Computed values

At the r2SCAN meta-GGA level, Gd6Al9SiO23N (space group C2) (remark: the magnetic order is undecided) shows a magnetic moment of 0.17 μB/atom.
According to r2SCAN meta-GGA, InGaAl2N4 (space group I-42m) has a shear modulus of 101 GPa and a Young's modulus of 258 GPa.